Crystal; System; Functional; Remark; Isotropic hf interaction constant a of ⁶⁹Ga [MHz]; ⁶⁹Ga anisotropic hyperfine parameter b (A∥ = a + 2b) [MHz]
GaN (gallium(III) nitride); technetium atom occupying a gallium lattice site, charge +1, spin 1/2, about Cs symmetry, nucleus: Ga with 4 N at 1.93 to 1.98 Å, 3.15 Å from the atom with the most spin, mean of 4 alike; DFT-HSE06; the isotropic part lacks core polarization; 18.8; 1.82
beta-gallium(III) oxide; hafnium atom occupying a gallium lattice site next to a vacant gallium site, charge -1, spin 1/2, on the Ga site with 4 O at a mean 1.84 Å and the Ga site with 4 O at a mean 1.84 Å, about Cs symmetry, nucleus: Ga with 6 O at 1.93 to 2.11 Å, 1.99 Å from the atom with the most spin, mean of 2 alike; r²SCAN on HSE06 geometries; "this charge is never the stable one; the isotropic part lacks core polarization; in a test radical the isotropic part was over 25% off the all-electron value"; -88.2; -0.92